We ran harmonic transition-state theory on r²SCAN+rVV10//rev-vdW-DF2 on CH3OH* → CH3O* + H* on Ir(211) already carrying 9.1 × 10¹⁴ CO/cm² (surface cell area 1.09 nm²) (remark: the same calculation in rev-vdW-DF2 missed its lab check on clean surfaces' barriers; any barrier to entering the layer is left out) and found that its log10 of the reaction probability per collision from the gas (300 °C, if the layer doesn't block it) is -2.9.

We ran r²SCAN+rVV10 on polar orthorhombic (Pca21) ZrO2 with Y on 6.25% of the cation sites and H on 3.12% of the anion sites (stress-free, one quasi-random Zr30Y2O62H2 cell, uniform polarization reversal with the polar and spacer layers swapping roles) (remark: not checked against measurements) and found that its energy of the reversed state relative to the start, with the dopants left in place is 24.2 meV per formula unit and its spontaneous polarization (half the charge switched along c) is 50.4 μC/cm².

We ran G0W0@ωB97X-D3(BJ)//ωB97X-D3(BJ) on gaseous Pt(PF3)2 (name: bis(trifluorophosphine)platinum) (remark: not checked against measurements) and found that its binding energy of occupied level 1 (counted from the highest, with levels of like energy grouped) is 9.2 eV, its binding energy of occupied level 2 (counted from the highest, with levels of like energy grouped) is 9.3 eV, its binding energy of occupied level 3 (counted from the highest, with levels of like energy grouped) is 9.9 eV, its binding energy of occupied level 4 (counted from the highest, with levels of like energy grouped) is 10.5 eV, its binding energy of occupied level 5 (counted from the highest, with levels of like energy grouped) is 13.1 eV and its binding energy of occupied level 6 (counted from the highest, with levels of like energy grouped) is 15.3 eV.

We ran transition-state theory with Eckart tunneling on r²SCAN-D4//ωB97X-D3(BJ) on the gas-phase ligand-exchange reaction MoO(CH3)Cl3 + Al(CH3)3 → MoO(CH3)2Cl2 + Al(CH3)2Cl (remark: not checked against measurements; overstated, as the saddle lies below the reactants) and found that its log10 of the rate constant in cm³ molecule⁻¹ s⁻¹ (100 °C, high-pressure limit) is -13.8, its log10 of the rate constant in cm³ molecule⁻¹ s⁻¹ (200 °C, high-pressure limit) is -14.2, its log10 of the rate constant in cm³ molecule⁻¹ s⁻¹ (300 °C, high-pressure limit) is -14.5 and its log10 of the rate constant in cm³ molecule⁻¹ s⁻¹ (400 °C, high-pressure limit) is -14.6.

When CdBr2(s) (layered structure, space group R-3m, 1 formula unit per primitive cell) is calculated with r²SCAN-D4//rev-vdW-DF2 (remark: the same calculation in rev-vdW-DF2 missed its lab check on differences between like compounds; melting and decomposition are ignored; the volume may be wrong, to judge by measurements), the log10 of the vapor pressure in Pa (25 °C) is -15.2, the log10 of the vapor pressure in Pa (350 °C) is -0.2, the log10 of the vapor pressure in Pa (400 °C) is 0.8, the log10 of the vapor pressure in Pa (450 °C) is 1.6 and the sublimation temperature at a vapor pressure of 1 Torr is 755 K.

We ran ωB97M-V/SMD//B3LYP-D4 on the aqueous etch step in which HF2⁻ breaks the Si-O bond of the Ti-silicate cluster SiF3-OTi(OH)3 (1 M etchant, 3 more waters treated explicitly, associative channel) (remark: this method missed its lab check; includes the metal's uptake of water; the metal may hold too few waters; forms with a further bridge, which can be much lower, were left out) and found that its electronic energy of the third intermediate relative to the separated reactants (adduct) is -160.0 kJ/mol, its electronic energy of the fourth transition state relative to the separated reactants (Si-O breaks) is -91.8 kJ/mol and its electronic energy of the product complex relative to the separated reactants is -137.6 kJ/mol.

When the gas-phase reaction Cu(iPr-amd) → Cu(CH3) + CH3CH(CH3)NC(CH3)NCHCH3 (iPr-amd: N,N'-diisopropylacetamidinate) is calculated with PBE0-D3(BJ) (remark: the same calculation in ωB97M-V missed its lab check on main-group barriers; the saddle lies below the separated products), the activation entropy at 298 K and 1 bar (one step) is -14 J/(mol K).

When a Ga atom (bonded to 4 O at 1.83 to 1.91 Å) in amorphous Ga-Zn oxide (Ga:Zn = 2:1) (defect-free, quenched sample 4) is calculated with LAK on r²SCAN geometries (remark: such values missed their lab check; a learned potential made the glass), the quadrupole coupling C_Q of ⁷¹Ga is 18.2 MHz.

We ran DD-PBE0 on HSE06 geometries on B-site C next to B-site C in c-BN (charge +1, spin 1/2, about Cs symmetry, nucleus: N with 1 C at 1.42 Å and 2 B at 1.53 Å, 2.09 Å from the atom with the most spin) and found that its isotropic ¹⁴N hyperfine coupling a is 69.5 MHz, its axial ¹⁴N hyperfine coupling b (A∥ = a + 2b) is 9.05 MHz and its net spin on the atom (in its Voronoi cell) is 0.158 electrons.

When O-site Cl next to Al-site Si in α-Al2O3 [R-3c] (lowest-energy configuration for each charge state) is calculated with HSE06 (remark: not checked against measurements), the relaxation volume (charge -1, Fermi level at the valence band top) is 22.5 Å³ and the relaxation volume (charge -1, Fermi level at the conduction band bottom) is 14.3 Å³.

When Zr-site Cu in monoclinic ZrO2 [P2_1/c] (net spin moment: 1 μB for charge -2, 0 μB for charge -3) is calculated with r²SCAN, the mass-weighted displacement ΔQ between the charge states (-2/-3) is 2.57 amu^½ Å and the largest displacement of an atom between the charge states (-2/-3) is 0.29 Å.

When a surface Zn atom (bonded to 4 O; 1.3 Å below the adsorbate-free surface's top heavy atom; one of 2 alike) beside intact adsorbed H2O on (0001) face of wurtzite-structure ZnO after hydroxylation, carrying 5.6 OH bridges per nm² (adsorbed at an areal density of 0.92/nm²) is calculated with r²SCAN ΔSCF on r²SCAN+rVV10 geometries (remark: the slab has an unscreened polarization field; the slab's own field lowers the top's lines by roughly 0.2 eV against the substrate's; its calibration, in a metal, may not carry over; a bond of the surface opens), the core-level Zn 2p3/2 binding energy (from the vacuum level of the adsorbate-free surface, calibrated to one measured line) is 1024.50 eV.

When the reaction Ga-O + H2O → Ga-OH + H-O of one molecule with one Ga-O bond in amorphous InGaZnO4 network (at the barrier top, for a typical 1.84 Å bond whose attacked Ga has 4 O neighbours and whose leaving O has 2 Ga and 1 Zn neighbours at 118° and 122° to the bond) is calculated with r²SCAN+rVV10 (remark: a learned potential made the glass; other bonds change too; the attacked bond doesn't fully break), the Bader charge of the attacked Ga is 1.85 e, the Bader charge of the leaving O is -1.30 e, the Bader charge of the molecule's O is -1.27 e and the Bader charge of the transferred H is 0.62 e.

We ran r²SCAN+rVV10 on the reaction Hf-O + NH3 → Hf-NH2 + H-O of one molecule with one Hf-O bond in amorphous HfAl2O5 network (at one representative 2 Å Hf–O bond, attacked Hf coordinated by 7 O, leaving O by 1 Al and 2 Hf at 103° and 121° to that bond) (remark: this method missed its lab check on reaction energies; a learned potential made the glass; other bonds change too; the search is unsure in glasses with a metal; the attacked bond doesn't fully break) and found that its reaction energy (from the free gas and the empty glass, negative if favourable) is 1.56 eV.

When a primary N recoil in Si2N2O (sinoite structure, c < b < a, PKA bonded to 3 Si, 200-atom supercell, 0 K, recoil along [-0.17 1 -0.64], 54° from the direction to a bonded neighbor, impact parameter 1.4 Å with the Si atom 1.0 Å ahead) is calculated with r²SCAN molecular dynamics (remark: not checked against measurements), the energy stored in the relaxed damage (after a recoil of 17.2 eV) is 7.34 eV.

We ran r²SCAN on HSE06 geometries on substitutional C next to a vacancy in Ge (at the measured lattice, charge -3, spin 1/2, about Cs symmetry, nucleus: Ge with 4 Ge at 2.45 to 2.46 Å, 5.8 Å from the atom with the most spin, mean of 2 alike) and found that its net spin on the atom (in its Voronoi cell) is 0.015 electrons.

When an Ru atom inserted into amorphous Y2O3 (total charge +2, sample mean over the set of cells) is calculated with DD-PBE0 on r²SCAN geometries (remark: not checked against measurements; a learned potential made the glass; may be too low, as a lower state was found; a lower path may be missing), the barrier to migrate 10 Å from its lowest site is 3.47 eV.

When a free-standing [100] nanowire (d = 2.11 nm) of cubic CoAl [Pm-3m] (88 atoms per unit cell, composition Al44Co44, competing magnetic state with local moments up to 1.41 μ_B summing to 7.72 μ_B) is calculated with PBEsol, the relative energy per 88-atom cell (above its spin state with moments of up to 1.41 μB that sum to 9.74 μB) is 0.002 eV.

We ran a mean-field microkinetic model on optB88-vdW//rev-vdW-DF2 (worse than guessing on published processes) on thermal ALD of Cu on Cu(111) with an Cu(hfac)(cod) half-cycle followed by a (CH3)2NNH2 half-cycle (doses: 10 Pa for 2 s then 100 Pa for 10 s, with 5 s purges, cod: 1,5-cyclooctadiene, hfac: hexafluoroacetylacetonate) (remark: this model missed its lab check; the precursor already loosens a ligand as it lands; the model has no sink for the precursor's carbon, so any that stays limits growth; no growth of Cu, with solid C favoured; that may be false, as this functional puts deposition too far uphill; not yet steady) and found that its net Cu growth per cycle (400 °C) is 0.068 atoms/nm².

When Sn substituting for Ni at the (011) twin boundary in MnP-type NiSi (one solute atom per 0.66 nm²) is calculated with RPBE (remark: not checked against measurements), the Rice-Wang change in the work of separation per solute atom (negative if embrittling) (solute at its most stable site on either fracture surface) is -2.71 eV.

When the Al-P pair (Al on Ru's site and P on Ru's site) in Ru [P63/mmc] (96-site supercell, 2.90 Å apart, on lattice sites 2.65 Å apart, sharing 2 host neighbours) is calculated with r²SCAN, the shortest P-Ru distance is 2.51 Å and the displacement of P off the lattice site is 0.25 Å.

When the reaction O-H* + Sn(NEtMe)4 → O-Sn(NEtMe)3* + HNEtMe (first ligand exchange) on hydroxylated rutile SnO2(110), with 4.7 terminal OH and 4.7 bridging OH per nm² (1.29 nm² cell) is calculated with rev-vdW-DF2//r²SCAN+rVV10 (remark: not checked against measurements; other bonds change too; sensitive to the slab's thickness), the adsorption energy before reaction (negative if bound) is -0.98 eV, the reaction energy (from the separated reactants to the separated products) is -0.89 eV, the reaction energy (from the separated reactants to the adsorbed products, before desorption) is -1.77 eV and the desorption energy of the gaseous product is 0.87 eV.

When a near-interface oxygen interstitial in a-HfO2/ML-MoS2 (interface 1, depth 5.5 Å into a-HfO2, CN(Hf) = 1 and CN(O) = 1 for charge +1, CN(Hf) = 3 for charge -2) is calculated with HSE06+D3(BJ) (remark: one site in one model), the net spin moment (charge state +1) is 1 μB, the length of the O atom's shortest bond, to O (charge state +1) is 1.343 Å, the intrinsic atomic orbital (IAO) charge of the O atom (charge state +1) is -0.13 e and the largest Hirshfeld spin of one atom, on O (charge state +1) is 0.59 μB.

We ran RPBE on rescaled r²SCAN geometries on a free-standing [100] nanowire (d = 0.47 nm) of cubic PtAl2 [Fm-3m] (6 atoms per unit cell, composition Al4Pt2, T = 300 K, transport along the wire axis) (remark: not checked against measurements) and found that its ballistic conductance is 1.97 G₀, its ballistic conductance per cross-sectional area is 0.853 ×10¹⁵ S/m², its ratio to the bulk's ballistic conductance per area is 0.949 and its ratio to the bulk's conductivity (at the same constant relaxation time) is 0.656.